DFT results

Mn4RuSiB2 in I4/mcm, elements: metals; r2SCAN; E_form of the lowest-energy stoichiometric antisite pair -0.01 eV